crystal	symmetry	theory	calculated difference between the direct and fundamental G0W0 band gaps without excitonic effects [eV]
LiAlMo$_{2}$O$_{8}$ (lithium aluminum molybdate)	No. 2	G₀W₀@r2SCAN	0.03